## AlN (aluminum nitride), (C_N–Ga_Al) defect complex, charge +1, spin 1, about C1 symmetry, nucleus: Al with 3 N at 1.85 Å and 1 C at 2.15 Å, 2.15 Å from the atom with the most spin
r2SCAN on HSE06 geometries results
²⁷Al C_Q: 16.9 MHz
∫(ρ↑ − ρ↓) dV over the atom's Voronoi cell: 0.066 electrons

## theta-aluminum oxide, (Ga_Al–N_O) defect complex, charge 0, spin 1/2, on the Al site with 4 O at a mean 1.77 Å and the O site with 3 Al at a mean 1.79 Å, about C1 symmetry, nucleus: Al with 3 O at 1.75 to 1.79 Å and 1 N at 1.82 Å, 1.82 Å from the atom with the most spin
PBEsol on HSE06 geometries results
²⁷Al C_Q: 5.06 MHz
∫(ρ↑ − ρ↓) dV over the atom's Voronoi cell: 0.005 electrons